{"formula": "Y4Rh3Pd", "sg": "P4/mmm", "case": "neutral Rh-on-Pd antisite defect (Rh_Pd), simulation box of 32 atoms", "xc": "GGA-PBEsol", "D(E) averaged from about 0.4 eV below to about 0.4 eV above E_F [states/eV per atom]": 0.505}
{"formula": "Au2AgSn4", "sg": "R-3m", "case": "substitutional Ga on the Sn site (Ga_Sn) (4-fold site), doped with 6.25% gallium", "xc": "v2-sregTM", "D(E) averaged from about 0.4 eV below to about 0.4 eV above E_F [states/eV per atom]": 0.391}